Compound; Case; Method; Remark; Result
reaction Ru(chd)(CO)3* + O* → Ru(CO)3* + cyclo[CH(O)CH2CH2CHCHCH]* on Ru(10-15); chd: 1,3-cyclohexadiene; r²SCAN+rVV10//rev-vdW-DF2; this method puts whole depositions too far uphill; surface reaction energy ΔE, each adsorbate in its own cell -0.37 eV
N(CH3)2* + O* -> CH3NCH2* + OH* on Mo (110); -; r²SCAN+rVV10//rev-vdW-DF2; not checked against measurements; surface reaction energy ΔE, each adsorbate in its own cell 0.26 eV
alpha-cristobalite SiO2 (101) surface, single silanol coverage 4.9 /nm²; "reaction O-SiH(NMe2)2* → O-SiH(NMeCH2)* + HNMe2 (hydrogen transfer between ligands; following O-H* + SiH(NMe2)3 → O-SiH(NMe2)2* + HNMe2; the grafted Si is bonded to one O of the surface), 1.63 nm² surface cell"; rev-vdW-DF2//r²SCAN+rVV10; "not checked against measurements; other bonds change too"; "reaction energy ΔEr to the isolated products 2.48 eV; reaction energy, final state = products on the surface before desorption 1.35 eV; desorption energy of the volatile product 1.13 eV"